* In<sub>3</sub>PAsSb(0 1 0) surface (Cm, #8), film thickness 6.6 Å: WC (remark: doubtful: it includes the strain energy of another functional's geometry) surface energy 0.58 J m-2
* cassiterite (tin dioxide), (1 0 0) face, film thickness 4.8 Å: LDA (remark: doubtful: it includes the strain energy of another functional's geometry) surface energy 1.57 J m-2
* TaNbAsP(1 0 0) surface (Imm2, #44), film thickness 8.4 Å: PBE (remark: doubtful: it includes the strain energy of another functional's geometry) surface energy 2.41 J m-2
* InGaAlSb<sub>3</sub> (indium gallium aluminum antimonide) (P3m1, #156), (11-20) face, film thickness 8.9 Å: PBEsol surface energy 0.50 J m-2
* Ti<sub>4</sub>CN<sub>3</sub>(1 1 0) surface (P4/mmm, #123), film thickness 8.5 Å: PET-OMat-S (machine-learned potential) surface energy 1.16 J m-2
* ordered CdS<sub>0.5</sub>Te<sub>0.5</sub>(11-20) surface (P3m1, #156), film thickness 8.7 Å: PBE (remark: doubtful: it includes the strain energy of another functional's geometry) surface energy 0.13 J m-2
* Sb4S3Te3 (C2/m), (010) surface, 8.2 Å film: PBE surface energy 0.12 J m-2
* HfSnO<sub>4</sub> (hafnium tin oxide) (Cmmm, #65), (1 0 0) face, film thickness 13.5 Å: optB88-vdW surface energy 1.14 J m-2
* w-boron nitride(10-10) surface (P6<sub>3</sub>mc, #186), film thickness 8.8 Å: PBE (remark: doubtful: it includes the strain energy of another functional's geometry) surface energy 1.96 J m-2
* Pd-Sn compound PdSn<sub>4</sub> (Ccce, #68), (1 1 0) face, film thickness 8.4 Å: WC (remark: doubtful: it includes the strain energy of another functional's geometry) surface energy 0.65 J m-2
* PdSeS(0 1 0) surface (Pca2<sub>1</sub>, #29), film thickness 17.1 Å: PET-OMAD-S (machine-learned potential) surface energy 0.81 J m-2
* MoFeP (Pnma), (001) surface, 13.3 Å film: LDA (remark: doubtful: it includes the strain energy of another functional's geometry) surface energy 3.30 J m-2
* HfTiGe2 (Amm2), (010) surface, 7.7 Å film: PBEsol (remark: doubtful: it includes the strain energy of another functional's geometry) surface energy 1.84 J m-2
* Ge3Si6C (Cm), (010) surface, 3.8 Å film: PBEsol surface energy 1.04 J m-2
* HfVO<sub>4</sub> (hafnium vanadium oxide) (Cmmm, #65), (1 0 0) face, film thickness 6.5 Å: PBE (remark: doubtful: it includes the strain energy of another functional's geometry) surface energy 0.40 J m-2
* LiSn<sub>2</sub>As<sub>2</sub> (lithium tin arsenide) (R-3m, #166), (11-20) face, film thickness 4.0 Å: PBEsol surface energy 0.60 J m-2
* ordered FeGe<sub>0.5</sub>Si<sub>0.5</sub>(1 0 0) surface (P2<sub>1</sub>, #4), film thickness 13.7 Å: PBE surface energy 1.56 J m-2
* PdPb2 (I4/mcm), (101) surface, 4.5 Å film: r2SCAN (remark: doubtful: it includes the strain energy of another functional's geometry) surface energy 0.54 J m-2
* ordered In<sub>0.2</sub>Ga<sub>0.8</sub>Sb(11-20) surface (R3m, #160), film thickness 4.4 Å: PET-OMat-S (machine-learned potential) surface energy 0.34 J m-2
* Ti-Al compound TiAl<sub>4</sub> (R-3m, #166), (11-20) face, film thickness 4.4 Å: PBE surface energy 1.17 J m-2
* bcc iron(1 1 0) surface, film thickness 9.8 Å: SevenNet-0 (machine-learned potential) surface energy 1.19 J m-2; vs experiment: Fe (Im-3m): mean surface energy = 2 J/m²
* CoFe (Cmmm), (100) surface, 8.3 Å film: SevenNet-0 (machine-learned potential) surface energy 2.70 J m-2
* BaLa<sub>2</sub>Cl<sub>8</sub> (barium lanthanum chloride) (C2/m, #12), (1 0 0) face, film thickness 12.6 Å: PBEsol surface energy 0.21 J m-2
* fluorite-type barium fluoride(1 1 1) surface, film thickness 7.2 Å: PBE surface energy 0.27 J m-2; vs experiment: surface energy = 0.28 J/m² ((111) face, extrapolated to 0 K, cleavage or contact angle)